DFT results

Q: What does DFT-r2SCAN give for monoclinic LaHfTaN3 (P21/m, No. 11)?
A: The average La Bader charge is 1.63 e, the average Hf Bader charge is 2.12 e, the average Ta Bader charge is 1.71 e and the average N Bader charge is -1.82 e.

Task: estimate the DFT-r2SCAN result for MgPdAu (P63/mmc).
Answer: average Mg Bader charge 1.63 e, average Pd Bader charge -0.48 e and average Au Bader charge -1.15 e

Task: estimate the DFT-r2SCAN result for monoclinic RbTl(CO3)2 (C2/c, No. 15).
Answer: average Rb Bader charge 0.90 e, average Tl Bader charge 1.81 e, average C Bader charge 2.35 e and average O Bader charge -1.23 e

Task: estimate the r²SCAN+U result for monoclinic Y2CoAlO6 (P21/c, No. 14).
Answer: average Y Bader charge 2.24 e, average Co Bader charge 1.51 e, average Al Bader charge 2.59 e and average O Bader charge -1.43 e